Calculations on rhombohedral NbTi₃C₄ (R3̄m) with hybrid DFT (HSE06) yield a formation energy of -0.96 eV atom⁻¹.
Calculations on monoclinic TaNi₂PO₇ (Cm) with DFT-PBEsol (remark: not the ground state) yield a S-wave velocity of the polycrystalline material of 2.802 km/s and a Debye temperature from elastic constants of 413.1 K.
With DFT (r2SCAN), we obtain for tetragonal PTO (P4mm) an a-axis lattice constant of 3.869 Å, a mass per unit volume of 7.722 g/cm^3, a mean nearest-neighbor separation of 1.995 Å and a mean Pb–neighbor distance (8 nearest neighbors) of 2.650 Å. In the lab, PbTiO3 (P4mm) shows a = 3.896, c = 4.144 Å (tetragonal perovskite, 298 K) and a density of 7.9 g/cm³ (single crystal).
With DFT (r2SCAN), we obtain for MgZn6In (P-6m2) an electronic density of states near the Fermi level (within about 0.2 eV) of 0.312 states/eV per atom.
Calculations on LaBi2O4Br (P4/mmm) (+0.8% uniaxial strain along [100]) with r2SCAN+D3(BJ)-ATM yield a strain energy per atom of 0.437 meV/atom and a uniaxial tensile stress (negative in compression) of 0.958 GPa.
With r2SCAN+D3(BJ), we obtain for CdI2-type silicon disulfide (-1% strain applied along the [112̄0] axis) a calculated energy band gap of 1.63 eV.
With DFT-PBEsol, we obtain for trigonal AuHfTi (P3̄m1) a min. optical phonon freq. at Γ (imag. as negative) of 59.36 cm-1.
Calculations on rhombohedral ZrCaN₂ (R3̄m) (3 GPa) with PET-OMat-S (machine-learned potential) yield a mean phonon thermal conductivity κph at a temperature of 300 K of 12.21 W m⁻¹ K⁻¹, a lattice thermal conductivity perpendicular to the c axis at 300 K of 13.86 W m⁻¹ K⁻¹, a c-axis lattice thermal conductivity at 300 K of 8.894 W m⁻¹ K⁻¹ and a lattice thermal conductivity (κxx + κyy + κzz)/3 at 300 K with one isotope per element of 12.53 W m⁻¹ K⁻¹.